Calculated properties

We ran DFT-r2SCAN on rhombohedral CrVS3 [R-3, rhombohedral] and found that its largest local moment is 2.81 μ_B, its net magnetization is 0.27 T and its magnetic energy difference ΔE = E_other − E_FM (lowest-energy other order) is -36 meV per magnetic atom. We ran r²SCAN+U on rhombohedral MgCrF6 [R-3, rhombohedral] and found that its largest local moment is 1.64 μ_B, its net magnetization is 0.243 T and its magnetic energy difference ΔE = E_other − E_FM (lowest-energy other order) is 1 meV per magnetic atom. We ran DFT-r2SCAN on B2 CoAl [Pm-3m] and found that its largest local moment is 0.59 μ_B, its net magnetization is 0.00 T, its Fermi-level spin polarization magnitude is 0.00 % and its magnetic energy difference ΔE = E_other − E_FM (lowest-energy other order) is -21.2 meV per magnetic atom. When tetragonal Nb4FeP [I422, tetragonal] is calculated with DFT-r2SCAN, the largest local moment is 1.84 μ_B, the net magnetization is 0.00 T, the Fermi-level spin polarization magnitude is 0.00 % and the magnetic energy difference ΔE = E_other − E_FM (lowest-energy other order) is -47 meV per magnetic atom. We ran r²SCAN+U on rhombohedral Mn2FeNbO6 [R3, rhombohedral] and found that its largest local moment is 4.17 μ_B, its net magnetization is 0.00 T and its magnetic energy difference ΔE = E_other − E_FM (lowest-energy other order) is -72 meV per magnetic atom. When tetragonal Sc2FeRh5B2 [P4/mbm, tetragonal] is calculated with DFT-r2SCAN, the largest local moment is 3.47 μ_B, the net magnetization is 0.42 T, the Fermi-level spin polarization magnitude is 8 % and the magnetic energy difference ΔE = E_other − E_FM (lowest-energy other order) is 47.1 meV per magnetic atom. As measured, it has a saturation moment per atom of 0.33 μB (ordered Ti3Co5B2 type, maximum measured value). When trigonal FeCo4Ni4 [P-3m1, trigonal] is calculated with DFT-r2SCAN, the largest local moment is 2.86 μ_B, the net magnetization is 1.55 T, the Fermi-level spin polarization magnitude is 71 % and the magnetic energy difference ΔE = E_other − E_FM (lowest-energy other order) is 17 meV per magnetic atom. We ran r²SCAN+U on monoclinic RbLiFe2Si4O12 [C2, monoclinic] and found that its largest local moment is 4.01 μ_B, its net magnetization is 0.00 T and its magnetic energy difference ΔE = E_other − E_FM (lowest-energy other order) is -15 meV per magnetic atom. We ran DFT-r2SCAN on hexagonal ScZnAl [P63/mmc, hexagonal] (remark: the magnetic order is undecided) and found that its largest local moment is 0.12 μ_B, its net magnetization is 0.04 T, its Fermi-level spin polarization magnitude is 12 % and its magnetic energy difference ΔE = E_other − E_FM (lowest-energy other order) is 1 meV per magnetic atom. We ran DFT-r2SCAN on tetragonal Fe3Rh4Al [P4/mmm, tetragonal] and found that its largest local moment is 3.42 μ_B, its net magnetization is 1.44 T, its Fermi-level spin polarization magnitude is 75 % and its magnetic energy difference ΔE = E_other − E_FM (lowest-energy other order) is 21 meV per magnetic atom. We ran r²SCAN+rVV10 on rhombohedral NaCeSe2 [R-3m, rhombohedral] (remark: the magnetic order is undecided) and found that its largest local moment is 1.01 μ_B, its net magnetization is 0.11 T and its magnetic energy difference ΔE = E_other − E_FM (lowest-energy other order) is 0.0 meV per magnetic atom. When hexagonal VGe2 [P6222, hexagonal] is calculated with DFT-r2SCAN, the largest local moment is 0.43 μ_B, the net magnetization is 0.11 T, the Fermi-level spin polarization magnitude is 34 % and the magnetic energy difference ΔE = E_other − E_FM (lowest-energy other order) is 7 meV per magnetic atom. We ran DFT-r2SCAN on cubic LiCo4As12 [Im-3, cubic] (remark: the magnetic order is undecided) and found that its largest local moment is 0.16 μ_B, its net magnetization is 0.027 T, its Fermi-level spin polarization magnitude is 29 % and its magnetic energy difference ΔE = E_other − E_FM (lowest-energy other order) is 1 meV per magnetic atom. We ran r²SCAN+U on LiLa2MoO6 [P21/c] and found that its largest local moment is 0.51 μ_B, its net magnetization is 0.09 T and its magnetic energy difference ΔE = E_other − E_FM (lowest-energy other order) is 1 meV per magnetic atom. We ran DFT-r2SCAN on Sc3CoC4 [Immm] and found that its largest local moment is 0.59 μ_B, its net magnetization is 0.00 T, its Fermi-level spin polarization magnitude is 0.00 % and its magnetic energy difference ΔE = E_other − E_FM (lowest-energy other order) is -6 meV per magnetic atom. We ran DFT-r2SCAN on NaNi3O5 [Pnma] and found that its largest local moment is 1.46 μ_B, its net magnetization is 0.00 T and its magnetic energy difference ΔE = E_other − E_FM (lowest-energy other order) is -31 meV per magnetic atom.